compound, space group, functional, volume [Å³ per atom]
In6BP5As2, "I4mm, no. 107", r2SCAN meta-GGA, 21